Calculated properties

formula	case	theory	result
gas-phase protolysis MnCp2 + CH3OH → Mn(CH3O)Cp + CpH	-	ωB97X-D3(BJ)	H-O distance (reacting bond in the second reactant) 0.96 Å; H-O Mayer bond order (reacting bond in the second reactant) 0.98
the product complex of the gas-phase protolysis Ir(acac)(CO)2 + CH3SH → Ir(CH3S)(CO)2 + Hacac	singlet; Hacac: acetylacetone (enol), acac: acetylacetonate	ωB97X-D3(BJ)	H-O distance (bond that the reaction forms) 0.99 Å; H-O Mayer bond order (bond that the reaction forms) 0.91
transition state of the gas-phase reaction MoO2(acac)2 + C6H5OH → MoO(OC6H5)(acac)2(OH)	singlet path; second reactant: a molecular model of a phenolic hydroxyl; surface modeled: an oxidised carbon mask, or a resist; acac: acetylacetonate	ωB97X-D3(BJ)	H-O distance (breaking bond) 1.23 Å; H-O Mayer bond order (breaking bond) 0.42; Mo-O distance (forming bond) 2.29 Å; Mo-O Mayer bond order (forming bond) 0.51; H-O distance (forming bond) 1.17 Å; H-O Mayer bond order (forming bond) 0.52
reactant complex of the gas-phase protolysis Cu(hfac)(vtms) + H2O2 → Cu(vtms)(OOH) + Hhfac	singlet; Hhfac: hexafluoroacetylacetone (enol), hfac: hexafluoroacetylacetonate, vtms: vinyltrimethylsilane, SiC5H12	ωB97X-D3(BJ)	H-O distance (bond that the reaction forms) 1.92 Å; H-O Mayer bond order (bond that the reaction forms) 0.04
reactant complex of the gas-phase reaction MoCp2 + Si(OH)(CH3)(OSiH3)2 → MoH(OSi(CH3)(OSiH3)2)Cp2	triplet; second reactant: a molecular model of a silanol beside a methyl; surface modeled: a low-k organosilicate	ωB97X-D3(BJ)	H-O distance (bond that the reaction breaks) 0.97 Å; H-O Mayer bond order (bond that the reaction breaks) 0.87; Mo-H distance (bond that the reaction forms) 2.69 Å; Mo-H Mayer bond order (bond that the reaction forms) 0.05; Mo-O distance (bond that the reaction forms) 3.63 Å; Mo-O Mayer bond order (bond that the reaction forms) 0.00